First-principles data

* monoclinic HfO2 (P21/c), S on O's site next to a vacancy of O, charge +1, spin 1/2, on the O site with 3 Hf at a mean 2.08 Å and the O site with 3 Hf at a mean 2.08 Å, about C1 symmetry, nucleus: Hf with 6 O at 2.04 to 2.22 Å, with the most spin: DD-PBE0 on HSE06 geometries (remark: hardly checked against measurements for such a metal; the orbital term is left out, and may be large; the isotropic part lacks core polarization) Hf-177 isotropic HFCC 88.4 MHz, ¹⁷⁷Hf dipolar HFC A_dip (A∥ = A_iso + 2A_dip) 11.1 MHz